First-principles data

At the HSE level, the (110) surface of Ti3RhPt2 (space group P4/mmm) (8.0 Å film) shows an electron work function of 4.12 eV.
According to GGA-PBEsol, the (10-11) surface of La2Pd6Zn (space group P-3m1) (7.6 Å film) has an electron work function of 3.05 eV.
At the r²SCAN+rVV10 level, the (010) surface of orthorhombic NiGe (space group Pnma) (3.4 Å film) shows an electron work function of 4.99 eV.
According to HISS, the (110) facet of Mo-Rh-Ni compound Mo2RhNi (space group Pmmm) (6.6 Å thick film) has an electron work function of 5.02 eV.